Simulation summary

Cs$_{2}$Hg$_{2}$Br$_{2}$ICl$_{3}$ [Pm] by HSE12 (remark: doubtful: it includes the strain energy of another functional's geometry) => energy of mixing from CsHgBrI2 and CsHgBrCl2 in the P21/m structure 3.340 meV/atom
Cs$_{2}$Hg$_{2}$Br$_{2}$I$_{3}$Cl [Pm] by r²SCAN (remark: doubtful: the cell and its end members may not have kept one structure) => energy of mixing from CsHgBrI2 and CsHgBrCl2 in the P21/m structure 5.322 meV/atom